Computed values

At the DFT (LDA) level, a nanosheet of rhombohedral Ta2BSe2 in R-3m (1-layer) (remark: doubtful: it includes the strain energy of another functional's geometry) shows a formation energy of -0.78 eV per atom.